Zr2TiSi2 in P4/mbm, (100) surface, 6.8 Å film; PBEsol+DMFT; largest lasting moment of a d shell in the paramagnet 0.547 μB; largest instantaneous moment of a d shell 1.712 μB; mass enhancement of the quasiparticles 1.240
β-Cl₃CrRb (100) surface, 12.0 Å slab; r2SCAN+rVV10 (remark: not the ground state); electron affinity 2.85 eV
rock-salt cadmium(II) oxide, sulfur atom occupying an oxygen lattice site, site fraction 1/16; GGA-PBEsol; density of states within about 0.4 eV of the Fermi level 0.202 states/eV per atom
trinickel boride (Ni₃B) in Cmcm, cobalt atom occupying a nickel lattice site (14-fold site), site fraction 1/18; HSE06; substitution energy -0.14 eV
gallium niobate (GaNbO₄) in Pnc2, (010) face, 9.3 Å slab; GGA-PBEsol; surface energy 1.41 J/m²
barium tin oxide (BaSnO₃) in C2/c, (001) face, 11.0 Å slab; r²SCAN; electron affinity 2.38 eV; vs experimental value: BaSnO3 (Pm-3m): electron affinity = 3.91 eV
AuBi in P6₃/mmc; HSEsol; calculated band gap 0.00 eV
Ag6AsPSe8 in Pm; HSE03; calculated band gap 0.92 eV
Ta5W2 in R-3m, (0001) surface, 6.5 Å film; r2SCAN+rVV10; work function 3.78 eV
SnGe4Si in I-4m2, (100) surface, 4.1 Å film, hydrogen-capped; r²SCAN; surface energy relative to the bulk and H2 molecules 0.301 J/m²
Zn3SSe2 in P3m1, neutral S vacancy (site 1 of 2), 36-atom cell, from the pure elements; r²SCAN; formation energy 4.14 eV
Ca₃N₈Ta₃W in R3̄m, carbon atom occupying a nitrogen lattice site (6-fold site), site fraction 1/16; HSE12s; density of states within about 0.4 eV of the Fermi level 0.291 states/eV per atom